Simulation summary

Q: What does rev-vdW-DF2 give for the reaction Ir(CH2CHCH2)3* → Ir(CH2CHCH2)2* + CH2CHCH2* on Ir(211) precovered with 7.7 CO per nm² (1.82 nm² cell)?
A: The breaking Ir-C bond distance at the TS is 2.27 Å, the TS imaginary mode frequency with a frozen slab (absolute value) is 158 cm-1, the net adsorbate charge at the transition state from Bader analysis is 0.08 e and the zero-point energy correction to the forward activation energy is -0.04 eV.